Computed values

cubic BaTiO3 [Pm-3m] by GW (G0W0@PBE) → calculated smallest valence-to-conduction band gap at the same k-point 3.170 eV; vs lab value: band gap 3.41 eV (thermal gap from high-temperature equilibrium conductivity (above 600 C), conductivity minimum vs PO2)
TaSbO5 [Pm, No. 6] by PBE (remark: doubtful) → calculated smallest valence-to-conduction band gap at the same k-point 1.204 eV
AlGaB2N4 [Cm, No. 8] by HSE06@PBE → calculated smallest valence-to-conduction band gap at the same k-point 5.409 eV
AlIn4P3Sb2 [Cm, No. 8] by HSEsol → calculated smallest valence-to-conduction band gap at the same k-point 0.520 eV